Computed values

With rev-vdW-DF2, we obtain for the band of the Si-O stretch of O bonded to Si and W (mixed with the W-O stretch of O bonded to Si and W; one mode per cell) at the reacting site after the step O-SiMe3* + WF6 → O-WF5* + SiMe3F (earlier: SiMe3(NMe2) binds at O-H and loses NMe2 as HNMe2) on α-cristobalite SiO2(101) with 4.9 single silanols per nm² (1.6 nm² cell) (remark: not checked against measurements; the product may have lower forms) an infrared intensity (per cell, field normal to the surface) of 560 km/mol.

Calculations on the gas-phase ligand exchange Rh(acac)(cod) + SiCl<sub>4</sub> → Rh(cod)Cl + SiCl<sub>3</sub>OC(CH<sub>3</sub>)(CHC(CH<sub>3</sub>)(O)) (acac: acetylacetonate, cod: 1,5-cyclooctadiene) with ωB97X-D3(BJ) yield a transition-state entropy at 298 K and 1 bar (relative to the separated reactants, singlet path, step 2 of 2) of -187.2 J/(mol K) and a zero-point contribution to the transition-state enthalpy (relative to the separated reactants, singlet path, step 2 of 2) of 2.6 kJ/mol.

Calculations on the protonolysis reaction Ta(CH<sub>3</sub>)(OH)<sub>2</sub>Cl<sub>2</sub>(g) + H<sub>2</sub>O(g) → Ta(OH)<sub>3</sub>Cl<sub>2</sub>(g) + CH<sub>4</sub>(g) with ωB97X-D3(BJ) yield a Ta-O distance (new bond in the first product) of 1.85 Å, a Ta-O Mayer bond order (new bond in the first product) of 1.20, a Hirshfeld charge on the Ta in the first product of 0.80 e, a H-C distance (new bond in the second product) of 1.10 Å and a H-C Mayer bond order (new bond in the second product) of 1.00.

With r²SCAN, we obtain for an O atom (neighbours Ga at 1.99 Å (which has 4 O), Zn at 2.09 Å (4 O), In at 2.17 Å (5 O), Ga at 2.24 Å (6 O), In at 2.58 Å (5 O); 2.97 Å from the defect) at an O vacancy holding one H (charge 0; as H on metal; the missing O was bonded to 1 In, 1 Ga and 1 Zn; nearest metals In at 1.9 Å, Ga at 1.9 Å, Zn at 2.3 Å, Ga at 3.5 Å and Ga at 3.7 Å) in In-Ga-Zn oxide (amorphous, 1:4:1 metal atomic ratio) (remark: a learned potential made the glass; it may ionize in a larger cell; this form is never the stable one in HSE06) a net s spin on the atom (in its PAW sphere) of 0.014 electrons and a net p spin on the atom (in its PAW sphere) of 0.049 electrons.

Calculations on an O atom (bonded to 3 Ga; 3.43 Å from the defect) at an O vacancy holding one H (charge -1; as H on metal; the missing O was bonded to 3 Ga; nearest metals Ga at 1.5 Å, Ga at 1.8 Å, Ga at 2.2 Å, Ga at 3.3 Å and Ga at 3.4 Å) in Ga<sub>2</sub>O<sub>3</sub> (amorphous) with r²SCAN (remark: such values missed their lab check; a learned potential made the glass; metals trap two of the electrons) yield a quadrupole coupling C_Q of ¹⁷O of 5.41 MHz and a field-gradient asymmetry η of 0.42.

With transition-state theory on HSE06-D3(BJ)//r2SCAN+rVV10, we obtain for the reaction N-H* + Mn(iPr-amd)2 → N-Mn(iPr-amd)* + HiPr-amd (first ligand exchange; iPr-amd = N,N'-diisopropylacetamidinato) on β-Si<sub>3</sub>N<sub>4</sub> (0001) surface with NH<sub>2</sub> and NH densities of 6.0 and 6.0 nm⁻², respectively (surface cell area 1.50 nm²) (remark: r2SCAN+rVV10 missed its lab check on barriers; a higher saddle may lie on the way; the products lie above the transition state) a log10 of the rate constant of crossing the barrier in s⁻¹ (from the adsorbed state, 100 °C) of 7.4, a log10 of the rate constant of crossing the barrier in s⁻¹ (from the adsorbed state, 200 °C) of 8.5, a log10 of the rate constant of crossing the barrier in s⁻¹ (from the adsorbed state, 300 °C) of 9.3 and a log10 of the rate constant of crossing the barrier in s⁻¹ (from the adsorbed state, 400 °C) of 9.8.

With r2SCAN molecular dynamics, we obtain for the recoil ejection of Cl from the surface of initially bare amorphous InGaZnO4, then modified (added HCl: 0.9 per nm²) (kick along the outward normal to the Cl atom, which has 2 Cl-Zn bonds to the surface and is outermost, 1.16 nm² cell at 0 K, one trajectory after a recoil of 4.865 eV) (remark: the fragment may still share charge with the slab where its flight was stopped; a learned potential made the glass) a rise of the Cl (at 10.3 fs) of 0.52 Å, a rise of the Cl (at 22.3 fs) of 1.05 Å, a rise of the Cl (at 34.3 fs) of 1.51 Å, a rise of the Cl (at 50.8 fs) of 2.04 Å, a rise of the Cl (at 68.8 fs) of 2.52 Å and a rise of the Cl (at 89.8 fs) of 3.03 Å.

With r2SCAN+rVV10, we obtain for hexafluorobutadiene adsorbed on chlorinated monoclinic HfO2(-111), with 2.3 terminal Cl and 6.9 bridging Cl per nm² (coverage 0.76 per nm², intact) (remark: not checked against measurements) an adsorption energy (negative if bound) of -0.47 eV.

Calculations on a Pt atom (in C3H9Pt; bonded to 3 C, and to 4 Al of the surface) of reacted Pt(MeCp)Me3 (split into C3H9Pt (on Al) and C6H7 (on Al)) on bare Al(111) slab (adsorbed at an areal density of 0.91/nm²) with PBEsol ΔSCF on r2SCAN+rVV10 geometries (remark: not checked against measurements; other products may be lower; less sure for a transition metal in a compound) yield a core-level Pt 4f7/2 binding-energy shift (relative to Pt bonded to 8 C in gaseous Pt(MeCp)Me3, after adding the adsorbate-free surface's work function) of -2.00 eV.

Calculations on a surface Pd atom (bonded to H and 9 Pd; level with the adsorbate-free surface's top heavy atom; one of 2 alike) beside reacted B2H6 (split into B2H5 (on Pd) and H (on Pd)) on bare Pd(111) (coverage 0.95 per nm²) with PBEsol ΔSCF on r2SCAN+rVV10 geometries (remark: its lab check passed, but had no case like this; other products may be lower) yield a core-level Pd 3d5/2 binding energy (from the Fermi level, calibrated to one measured line) of 335.06 eV and a core-level Pd 3d5/2 binding-energy shift (relative to the substrate's own line) of -0.02 eV.

With transition-state theory with Eckart tunneling on ωB97M-V//ωB97X-D3(BJ), we obtain for the gas-phase reaction of ReF<sub>6</sub> with (CH<sub>3</sub>)<sub>3</sub>CNH<sub>2</sub> to form Re((CH<sub>3</sub>)<sub>3</sub>CNH)F<sub>5</sub> by proton transfer and HF elimination (remark: this method missed its lab check on rates; strong spin-orbit coupling is left out) a log10 of the reaction probability per collision (100 °C, high-pressure limit) of -13.0, a log10 of the reaction probability per collision (200 °C, high-pressure limit) of -11.6, a log10 of the reaction probability per collision (300 °C, high-pressure limit) of -10.7 and a log10 of the reaction probability per collision (400 °C, high-pressure limit) of -10.0.

Calculations on the reaction RhCp(CO)2* → RhCp(CO)* + CO* on Rh(211) precovered with 11.2 H per nm² (1.78 nm² surface supercell) with RPBE//rev-vdW-DF2 (remark: an adsorbate's ring lies on the surface, and has nearly left its metal) yield an activation barrier from the adsorbed reactant of 0.18 eV.

With r²SCAN, we obtain for In on Zn's site next to a vacancy of Zn in wurtzite ZnO in P63mc (net spin 2 μB at charge +1 and 1 μB at charge 0) (remark: one charge would lose its carrier to a band; depends on the cell's size; such barriers missed their lab check, and real ones can be far lower) a Marcus capture barrier (electron capture at charge +1) of 1.45 eV, a classical capture barrier from the configuration-coordinate curves (hole capture at charge 0) of 0.14 eV and a Marcus capture barrier (hole capture at charge 0) of 0.14 eV.

Calculations on a free-standing 1.32 nm diameter [100] nanowire of ZrSi2 in Cmcm (30 atoms per repeat, as Zr10Si20) with r²SCAN (remark: this method missed its lab check on elements' work functions; partly reconstructed from the ideal cut) yield a work function of 4.24 eV.

With r2SCAN-D4/SMD//B3LYP-D4, we obtain for the wet-etch step in which liquid water breaks the Si-H bond of the silicon model cluster SiH(SiH<sub>3</sub>)<sub>2</sub>-H (pure water, 6 explicit water molecules added, via the associative pathway) (remark: this method missed its lab check; in ωB97M-V/SMD it lies below a neighboring minimum, so is no barrier from that side) a Gibbs energy of the first transition state relative to the separated reactants (Si-O forms and 2 H transfers, 25 °C) of 89.9 kJ/mol.

Calculations on the reaction MoF5(g) + 27/4 SiH2I2(g) → MoSi2(s) + 1/4 SiF4(g) + 4 SiFI3(g) + 1/2 SiHI3(g) + 13/2 H2(g) with ωB97M-V with measured sublimation enthalpies and rev-vdW-DF2's formation energy of the solid (remark: this method missed its lab check) yield a reaction enthalpy at 298 K of -8.43 eV.